DFT results

| Compound | Space group | Case | Theory | Result |
|---|---|---|---|---|
| orthorhombic Eu2Cu3P4 | Ibam, No. 72 | - | PBE+U | net magnetic moment 1.5 μB per atom |
| HfPt2Se6 | P-3m1 | - | rev-vdW-DF2 | formation energy -0.7 eV per atom |
| ZrTi4Nb3N8 | R3m | +2% uniaxial strain along [0001] | LDA | volume 10 Å³ per atom |
| trigonal Ge5Si3 | P3m1, No. 156 | - | PBEsol | lowest optical phonon at the zone centre (negative if imaginary) 50.77 cm⁻¹ |